Computed values

r²SCAN gives Na4MgAlAs3 (P21/c) a shear modulus of 25 GPa and a Young's modulus of 62 GPa. r²SCAN gives Cs3NaRe2N6 (Cc) a density of 5.32 g/cm³, an energy above competing phases of 40 meV/atom and a cohesive energy of 4.34 eV/atom. r²SCAN gives Fe7Co2 (P-3m1) a density of 8.19 g/cm³, an energy above competing phases of 11 meV/atom, a cohesive energy of 4.79 eV/atom and a states at Fermi level of 0.33 per eV per atom. r²SCAN predicts that CaAl2SiS6 (Cmce) has a volume of 22.9 Å³/atom. HSE06 gives MgIn2Se4 (R-3m) a calculated least direct gap of 1.29 eV. Boltzmann equation in r2SCAN gives SnGe5Si4 (P21) a share of the lattice thermal conductivity that is tunnelling between modes at 300 K by the Boltzmann equation in r2SCAN of 0.46 %, a ratio of the best direction's lattice thermal conductivity to the worst's at 300 K by the Boltzmann equation in r2SCAN of 1.09, a lattice thermal conductivity in its worst direction at 300 K by the Boltzmann equation in r2SCAN of 34.56 W/(m K), a mean width of the phonons, as a share of their frequency, at 300 K by the Boltzmann equation in r2SCAN of 0.23 % and a mean lattice thermal conductivity in r2SCAN at 300 K of 36.3 W/(m K). r2SCAN+rVV10 predicts that Er3AsSeS (Imm2) (remark: 4f moments left out) has a net moment of 0.00 μB/atom. r²SCAN predicts that Nb2In2N (P63/mmc) (spin-orbit: if heavy) has a logarithmic mean energy of the phonons that couple in r2SCAN, with any correction for spin-orbit coupling of 19.9 meV, a London penetration depth without defects in r2SCAN, with any correction for spin-orbit coupling of 72 nm, a coherence length without defects in r2SCAN, with any correction for spin-orbit coupling of 27 nm, a spread of the superconducting gap over the Fermi surface in r2SCAN, with any correction for spin-orbit coupling of 57 %, a product of λ and the phonons' mean square energy in r2SCAN, with any correction for spin-orbit coupling of 760 meV² and a depairing current density without defects of 72 MA/cm².